Within HSE06 on r²SCAN geometries, an In atom (with a share of the trapped electrons; neighbours O at 2.28 and 2.30 Å; nearest metal Zn at 3.39 Å; 3.65 Å from the defect) at an O vacancy holding one H (charge -1; as H on metal; the missing O was bonded to 2 In and 1 Ga; nearest metals Ga at 1.6 Å, In at 2.3 Å, Ga at 3.3 Å, In at 3.6 Å and In at 3.7 Å) in amorphous InGaZnO4 with a low mass density of 4.75 g cm⁻³ (remark: such values missed their lab check, which had only other elements; a learned potential made the glass; metals trap two of the electrons, and in HSE06 such forms are almost never as stable as charge +1) is found to have a quadrupole coupling C_Q of ¹¹⁵In of 296 MHz and a field-gradient asymmetry η of 0.16.